When a single Ar atom inserted into amorphous Ta36Si14N50 (in one cell, at the highest saddle of the easiest endless path, with nearby atoms N 2.45, N 2.46, Ta 2.52, N 2.54, N 2.56, Ta 2.58, Ta 2.64, Ta 3.09 Å away, without zero-point energy) is calculated with PBEsol on rescaled r2SCAN geometries (remark: not checked against measurements; the chain of hops may not join up in DFT; for H in metallic glasses such barriers are mostly above the measured ones; a learned potential made the glass), the activation energy of permeation per atom, from Ar gas is 7.49 eV.
We ran r²SCAN on a single F atom inserted into amorphous Ta50C25N25 (not ZPE-corrected, mean across cells) (remark: not checked against measurements; an unconverged hop may be higher; for H in metallic glasses such barriers are mostly above the measured ones; a learned potential made the glass) and found that its per-atom permeation barrier relative to gaseous F2 is -1.14 eV.
We ran RPBE on rescaled r2SCAN geometries on a single C atom inserted into amorphous TiN (not ZPE-corrected, mean across cells) (remark: not checked against measurements; leaves out a cell with no converged saddle; for H in metallic glasses such barriers are mostly above the measured ones; a learned potential made the glass) and found that its Q_perm per atom, from diamond is 3.05 eV.
When a single S atom inserted into amorphous Ta4N5 (in one cell, at the highest saddle of the easiest endless path, with nearby atoms N 1.96, Ta 2.40, Ta 2.46, Ta 2.47, Ta 2.76 Å away, without zero-point energy) is calculated with PBEsol on rescaled r2SCAN geometries (remark: not checked against measurements; for H in metallic glasses such barriers are mostly above the measured ones; a learned potential made the glass), the E_a per atom for permeation from triplet S2(g) is 1.73 eV.